First-principles data

a free-standing (101) film of 8 cation layers cut from polar orthorhombic (Pca21) ZrO2, polar axis c, with 1 × (Cl⁻ added on the positive face and H⁺ added on the negative face) per 37 Å² cell; HSE06 on r²SCAN+rVV10 geometries (remark: not checked against measurements; the bare film is only metastable; sensitive to the arrangement of H); ionisation energy minus that of the adsorbate-free film (taken from the bulk valence band edge, mean of both sides) -0.09 eV
a free-standing (011) film of 8 cation layers cut from polar orthorhombic (Pca21) HfO2, polar axis c, with 1 × (O added as a peroxide) on each face per 37 Å² cell; r²SCAN+rVV10 (remark: not checked against measurements; the bare film is only metastable; it may have no barrier to the lower form; only metastable); ionisation energy minus that of the adsorbate-free film (taken from the bulk valence band edge, mean of both sides) 0.23 eV
5-cation-layer CeO<sub>2</sub>(111) slab (fluorite, Fm-3m) in vacuum, with 3 × (O replaced by NH) on each face per 51 Å² cell; one-shot HSE06 on r²SCAN+rVV10 orbitals and geometries (remark: not checked against measurements; sensitive to the arrangement of H); ionisation energy minus that of the adsorbate-free film (taken from the bulk valence band edge, mean of both sides) -0.87 eV
free-standing (011) slab of antipolar orthorhombic (Pbca) Hf<sub>0.5</sub>Zr<sub>0.5</sub>O<sub>2</sub> with 8 cation layers, indexed on a 10.0 × 5.2 × 5.1 Å cell, Hf and Zr in alternate planes, with 3 H2O taken up on each face per 73 Å² cell; one-shot HSE06 on r²SCAN+rVV10 orbitals and geometries (remark: not checked against measurements; sensitive to the arrangement of H); ionisation energy minus that of the adsorbate-free film (taken from the bulk valence band edge, mean of both sides) -0.10 eV
unsupported (101) slab of rutile GeO<sub>2</sub> (space group P42/mnm) containing 6 cation layers, 2×1 cell, with 2 NH3 taken up on each face per 46 Å² cell; one-shot HSE06 on r²SCAN+rVV10 orbitals and geometries (remark: not checked against measurements; sensitive to the arrangement of H); ionisation energy minus that of the adsorbate-free film (taken from the bulk valence band edge, mean of both sides) -1.94 eV